Simulation summary

a learned potential predicts that amorphous Si79Sc13Al8 oxynitride with 26% N has a density of 2.668 g/cm^3, a number density of atoms of 76.598 atoms/nm³ and an average cation CN of 4.182. r2SCAN+rVV10 predicts that amorphous In2O3–Al2O3–SnO2–ZnO (33.3 mol% In2O3, 21.7 mol% Al2O3, 32.6 mol% SnO2, 12.4 mol% ZnO) (remark: a learned potential made the glass) has a density of 5.875 g/cm^3, an elastic modulus of 123.464 GPa, a mean coordination of the cations of 5.263, an average nearest-neighbor bond length of 2.038 angstrom and a ΔE_form of -2.150 eV atom⁻¹. r2SCAN predicts that amorphous Ni82Al5P13 (at.%) (remark: a learned potential made the glass) has a density of 8.185 g/cm^3, a mean coordination number (MCN) of 11.977, an average nearest-neighbor bond length of 2.467 angstrom and a ΔE_form of -0.194 eV atom⁻¹. r2SCAN+rVV10 gives amorphous Ge39Sb23S38 (remark: a learned potential made the glass) a density of 4.37 g/cm^3. r2SCAN+rVV10 predicts that amorphous Si73Al27 oxynitride with 20% N (remark: a learned potential made the glass) has a density of 2.61 g/cm^3. r2SCAN+rVV10 gives amorphous Ge20Te58S22 (remark: a learned potential made the glass) a density of 4.80 g/cm^3. r2SCAN+rVV10 predicts that amorphous In2O3–SnO2–Ga2O3–WO3 (29.3 mol% In2O3, 32.9 mol% SnO2, 13.6 mol% Ga2O3, 24.3 mol% WO3) (remark: a learned potential made the glass) has a density of 6.61 g/cm^3. r2SCAN+rVV10 predicts that amorphous Sb30Se41S29 (at.%) (remark: a learned potential made the glass) has a density of 4.52 g/cm^3. r2SCAN+rVV10 gives amorphous Al2O3–SiO2–P2O5–Li2O (36.4 mol% Al2O3, 45 mol% SiO2, 11.6 mol% P2O5, 7 mol% Li2O) (remark: a learned potential made the glass) a density of 2.601 g/cm^3, an elastic modulus of 82.514 GPa, a mean coordination of the cations of 4.170, an average nearest-neighbor bond length of 1.724 angstrom and a ΔE_form of -2.948 eV atom⁻¹. r2SCAN+rVV10 predicts that amorphous B65Ca35 oxide (remark: a learned potential made the glass) has a density of 2.591 g/cm^3, an elastic modulus of 61.252 GPa, a mean coordination of the cations of 4.395, an average nearest-neighbor bond length of 1.937 angstrom and a ΔE_form of -2.875 eV atom⁻¹. r2SCAN predicts that amorphous Ni75P25 (remark: a learned potential made the glass) has a density of 7.936 g/cm^3, a mean coordination number (MCN) of 11.53, an average nearest-neighbor bond length of 2.450 angstrom and a ΔE_form of -0.360 eV atom⁻¹. r2SCAN+rVV10 predicts that amorphous SiO2–SrO (77 mol% SiO2, 23 mol% SrO) (remark: a learned potential made the glass; the cells have voids) has a density of 2.85 g/cm^3. r2SCAN+rVV10 gives amorphous Si45Al30B25 oxynitride with 19% N (remark: a learned potential made the glass) a density of 2.515 g/cm^3, an elastic modulus of 97.867 GPa, a mean coordination of the cations of 3.829, an average nearest-neighbor bond length of 1.654 angstrom and a ΔE_form of -2.511 eV atom⁻¹. r2SCAN+rVV10 gives amorphous Al60Y26Si14 oxynitride with 32% N (remark: a learned potential made the glass) a density of 3.73 g/cm^3. r2SCAN+rVV10 gives amorphous O45.45Hf18.18Si18.18N18.18 (remark: a learned potential made the glass) a density of 6.16 g/cm^3. r2SCAN+rVV10 predicts that amorphous Al85Sc9Zr6 oxide (remark: a learned potential made the glass) has a density of 3.442 g/cm^3, an elastic modulus of 158.133 GPa, a mean coordination of the cations of 4.824, an average nearest-neighbor bond length of 1.869 angstrom and a ΔE_form of -3.307 eV atom⁻¹.